First-principles data

rev-vdW-DF2 run on pristine Ti(0001), ordered monolayer of the amine C12H27N (R-NH2 → RNH2*, R = dodecyl), 4.49 molecules per nm², 1 per cell (remark: not checked against measurements; r2SCAN+rVV10's magnetism here may be an artefact; without spin, though the layer may be magnetic) finished: reaction energy per molecule (from the uncoated surface and the gas, negative if favourable) = -2.03 eV, reaction energy per area (from the uncoated surface and the gas, negative if favourable) = -9.1 eV/nm²
BEEF-vdW on rev-vdW-DF2 geometries run on bare tetragonal SrTiO3(001), SrO-ended, ordered monolayer of the carboxylic acid C19H38O2 (R-COOH → RCOO* + H*, R = octadecyl, H* on a surface anion), 3.3 molecules per nm², 1 per cell (remark: not checked against measurements) finished: reaction energy per molecule (from the uncoated surface and the gas, negative if favourable) = -3.29 eV